Computed values

Cu-Be compound CuBe in Pm3̄m, under uniaxial tension along [111], all other stress components relaxed
functional: r²SCAN
remark: past the first instability in r2SCAN
true stress in tension at 27.5% strain: 27.7 GPa
true stress in tension at 30% strain: 26.9 GPa